{"compound": "CaIn2", "space_group": "P63/mmc", "system": "Sr substituting for Ca, 1 in 12", "method": "GGA-PBEsol", "near-Fermi-level density of states (DOS, window half-width ≈ 0.4 eV) [states/eV per atom]": 0.207}
{"compound": "tetragonal Ta5As4", "space_group": "I4/m, tetragonal", "system": "neutral tantalum monovacancy (V(Ta)) (12-fold site), 27 atoms per supercell", "method": "GGA-PBEsol", "near-Fermi-level density of states (DOS, window half-width ≈ 0.4 eV) [states/eV per atom]": 0.436}
{"compound": "monoclinic ordered W0.5Mo1.5PtAg", "space_group": "Pm, monoclinic", "system": "magnesium replacing silver (Mg(Ag)) (next to 2 Ag, 6 Mo and 4 Pt), doped with 25% magnesium", "method": "PW91", "near-Fermi-level density of states (DOS, window half-width ≈ 0.4 eV) [states/eV per atom]": 0.799}
{"compound": "tetragonal Ni6PtFe", "space_group": "P4/mmm, tetragonal", "method": "GGA-PBEsol", "near-Fermi-level density of states (DOS, window half-width ≈ 0.4 eV) [states/eV per atom]": 1.161, "spin polarization ratio near the Fermi energy [%]": -53.04, "highest spin moment of any atom [Bohr magnetons]": 2.833}
{"compound": "PaN", "space_group": "Fm-3m", "system": "neutral C interstitial, 32-atom cell", "method": "GGA-PBEsol", "near-Fermi-level density of states (DOS, window half-width ≈ 0.4 eV) [states/eV per atom]": 0.882}
{"compound": "Ru5Ir", "space_group": "P-6m2", "system": "Ag substituting for Ru (site 2 of 3), 5% Ag", "method": "GGA-PBEsol", "near-Fermi-level density of states (DOS, window half-width ≈ 0.4 eV) [states/eV per atom]": 0.912}
{"compound": "trigonal Al5GaN3As3", "space_group": "P3m1, trigonal", "system": "mercury replacing aluminum (Hg(Al)) (site 5 of 5), doped with 5% mercury", "method": "r2SCAN+rVV10", "near-Fermi-level density of states (DOS, window half-width ≈ 0.4 eV) [states/eV per atom]": 0.077}
{"compound": "orthorhombic Al9NbTaTi", "space_group": "Fmm2, orthorhombic", "system": "indium replacing aluminum (In(Al)) (next to 8 Al, 2 Ta and 2 Ti), doped with 11.1% indium", "method": "SCAN", "near-Fermi-level density of states (DOS, window half-width ≈ 0.4 eV) [states/eV per atom]": 0.260}